DFT results

When BuNH2 adsorbed on bare α-MoO3(010) (adsorbed as the whole molecule, 0.77 per square nanometre) is calculated with rev-vdW-DF2//r2SCAN+rVV10, the adsorption energy (negative if bound) is -0.53 eV.